Calculations on a single Al adatom at a close-packed step on vicinal Pt(100) with transition-state theory on RPBE with r²SCAN+rVV10's prefactor (remark: the same calculation in r2SCAN+rVV10 missed its lab check on barriers) yield a rate per path of descending the step by a hop (25 °C) of 1.6e-07 s⁻¹, a rate per path of descending the step by a hop (100 °C) of 0.0015 s⁻¹, a rate per path of descending the step by a hop (250 °C) of 49 s⁻¹ and a rate per path of descending the step by a hop (400 °C) of 15000 s⁻¹.
Calculations on a single Bi adatom at a close-packed step on vicinal Ta(110) with transition-state theory on r²SCAN+rVV10 with PBEsol's prefactor (remark: this method missed its lab check on barriers; the program warned about an electronic state; the slab's magnetism may be an artefact) yield a rate per path of descending the step by a hop (25 °C) of 0.00090 s⁻¹, a rate per path of descending the step by a hop (100 °C) of 1.0 s⁻¹, a rate per path of descending the step by a hop (250 °C) of 3100 s⁻¹ and a rate per path of descending the step by a hop (400 °C) of 260000 s⁻¹.
Calculations on a single zinc adatom at an A-type step, with its square microfacet, on Ru(0001) with transition-state theory on RPBE with PBEsol's prefactor (remark: the same calculation in r2SCAN+rVV10 missed its lab check on barriers) yield a rate per path of descending the step by a hop (25 °C) of 4.5e+10 s⁻¹.
With transition-state theory on RPBE with r²SCAN+rVV10's prefactor, we obtain for a single manganese adatom at an A-type step, with its square microfacet, on Ir(111) (remark: the same calculation in r2SCAN+rVV10 missed its lab check on barriers) a rate per path of descending the step by a hop (25 °C) of 1.5e+08 s⁻¹, a rate per path of descending the step by a hop (100 °C) of 1.1e+09 s⁻¹, a rate per path of descending the step by a hop (250 °C) of 9.9e+09 s⁻¹ and a rate per path of descending the step by a hop (400 °C) of 3.4e+10 s⁻¹.
With transition-state theory on PBEsol, we obtain for a single Bi adatom at a close-packed step on vicinal Nb(110) (remark: the same calculation in r2SCAN+rVV10 missed its lab check on barriers) a rate per path of descending the step by a hop (25 °C) of 4.5e-05 s⁻¹, a rate per path of descending the step by a hop (100 °C) of 0.092 s⁻¹, a rate per path of descending the step by a hop (250 °C) of 560 s⁻¹ and a rate per path of descending the step by a hop (400 °C) of 69000 s⁻¹.
Calculations on a single Al adatom at a B step (with a triangular microfacet), with Cu in every second site of its edge, of Al(111) with transition-state theory on RPBE with r²SCAN+rVV10's prefactor (remark: the same calculation in r2SCAN+rVV10 missed its lab check on barriers; the added element's arrangement is assumed) yield a rate per path of descending the step by a hop (25 °C) of 5.9e+08 s⁻¹, a rate per path of descending the step by a hop (100 °C) of 3.3e+09 s⁻¹, a rate per path of descending the step by a hop (250 °C) of 2.4e+10 s⁻¹ and a rate per path of descending the step by a hop (400 °C) of 7.1e+10 s⁻¹.
Calculations on a single silver adatom at an A-type step, with its square microfacet, on Zn(0001) with transition-state theory on PBEsol with r²SCAN+rVV10's prefactor (remark: the same calculation in r2SCAN+rVV10 missed its lab check on barriers; only a scale, as the barrier is under 3 kT) yield a rate per path of descending the step by a hop (25 °C) of 2e+11 s⁻¹, a rate per path of descending the step by a hop (100 °C) of 3e+11 s⁻¹, a rate per path of descending the step by a hop (250 °C) of 4.7e+11 s⁻¹ and a rate per path of descending the step by a hop (400 °C) of 6e+11 s⁻¹.
With transition-state theory on RPBE with PBEsol's prefactor, we obtain for a single gold adatom at an A-type step, with its square microfacet, on Zr(0001) (remark: the same calculation in r2SCAN+rVV10 missed its lab check on barriers; the program warned about an electronic state; the slab's magnetism may be an artefact) a rate per path of descending the step by a hop (25 °C) of 4e+06 s⁻¹, a rate per path of descending the step by a hop (100 °C) of 5.2e+07 s⁻¹, a rate per path of descending the step by a hop (250 °C) of 9.9e+08 s⁻¹ and a rate per path of descending the step by a hop (400 °C) of 5.1e+09 s⁻¹.
With transition-state theory on r²SCAN+rVV10, we obtain for a single Os adatom at a B step (with a triangular microfacet) of Os(0001) (remark: this method missed its lab check on barriers) a rate per path of descending the step by a hop (25 °C) of 2600 s⁻¹, a rate per path of descending the step by a hop (100 °C) of 180000 s⁻¹, a rate per path of descending the step by a hop (250 °C) of 2.3e+07 s⁻¹ and a rate per path of descending the step by a hop (400 °C) of 3.4e+08 s⁻¹.
With transition-state theory on r²SCAN+rVV10 with PBEsol's prefactor, we obtain for an Mo adatom at a close-packed step on Mo(110) with Ni at alternate step-edge sites (remark: this method missed its lab check on barriers; the adatom is metastable, as it's lower once it enters or rearranges the surface; the slab's magnetism may be an artefact; the added element's arrangement is assumed; the prefactor is assumed, and may be tenfold off) a rate per path of descending the step by a hop (25 °C) of 0.0053 s⁻¹, a rate per path of descending the step by a hop (100 °C) of 4.6 s⁻¹, a rate per path of descending the step by a hop (250 °C) of 10000 s⁻¹ and a rate per path of descending the step by a hop (400 °C) of 720000 s⁻¹.
With transition-state theory on RPBE with PBEsol's prefactor, we obtain for a single zinc adatom at an A-type step, with its square microfacet, on Hf(0001) (remark: the same calculation in r2SCAN+rVV10 missed its lab check on barriers; the slab's magnetism may be an artefact) a rate per path of descending the step by a hop (25 °C) of 83000 s⁻¹, a rate per path of descending the step by a hop (100 °C) of 2.6e+06 s⁻¹, a rate per path of descending the step by a hop (250 °C) of 1.3e+08 s⁻¹ and a rate per path of descending the step by a hop (400 °C) of 1.2e+09 s⁻¹.
With transition-state theory on RPBE with PBEsol's prefactor, we obtain for Zn/Ti(0001) (single adatom, B step, triangular microfacet) (remark: the same calculation in r2SCAN+rVV10 missed its lab check on barriers) a rate per path of descending the step by a hop (25 °C) of 830 s⁻¹, a rate per path of descending the step by a hop (100 °C) of 69000 s⁻¹, a rate per path of descending the step by a hop (250 °C) of 1.1e+07 s⁻¹ and a rate per path of descending the step by a hop (400 °C) of 1.8e+08 s⁻¹.
Calculations on a single Nb adatom at a B step (with a triangular microfacet) of Pd(111) with transition-state theory on PBEsol (remark: the same calculation in r2SCAN+rVV10 missed its lab check on barriers; the adatom is metastable, as it's lower once it enters or rearranges the surface; the program warned about an electronic state) yield a rate per path of descending the step by a hop (25 °C) of 2.9e-12 s⁻¹, a rate per path of descending the step by a hop (100 °C) of 2e-07 s⁻¹, a rate per path of descending the step by a hop (250 °C) of 0.064 s⁻¹ and a rate per path of descending the step by a hop (400 °C) of 72 s⁻¹.
Calculations on a single Nb adatom at a close-packed step on vicinal Ag(100) with transition-state theory on RPBE with r²SCAN+rVV10's prefactor (remark: the same calculation in r2SCAN+rVV10 missed its lab check on barriers; the adatom is metastable, as it's lower once it enters or rearranges the surface) yield a rate per path of descending the step by a hop (25 °C) of 0.00076 s⁻¹, a rate per path of descending the step by a hop (100 °C) of 1.1 s⁻¹, a rate per path of descending the step by a hop (250 °C) of 4100 s⁻¹ and a rate per path of descending the step by a hop (400 °C) of 400000 s⁻¹.